DFT results

Q: What does rev-vdW-DF2 give for the band of the bend of GeH bonded to three Si (2 modes per cell) at the reacting site after the step GeH4(g) → GeH3* + H* (at neighbouring atoms of two dimers in one row (bare Ge and bare Ge)) on clean (2 × 1) Si(001) surface (2.4 nm² supercell) (remark: not checked against measurements; the product may have lower forms)?
A: The infrared intensity (per cell, field normal to the surface) is 0.0 km/mol.

Task: estimate the rev-vdW-DF2 result for the band of the Si-O stretch of O bonded to Mo and Si (mixed with the Mo-O stretch of O bonded to Mo and Si; motion of the slab's own bonds; one mode per cell) at the reacting site after the step O-H* + MoOCl4 → O-MoOCl3* + HCl on hydroxylated (101) face of α-cristobalite SiO2 with 4.9 OH nm⁻² present as single silanols (1.6 nm² supercell) (remark: not checked against measurements; the product may have lower forms).
Answer: infrared intensity (per cell, field normal to the surface) 470 km/mol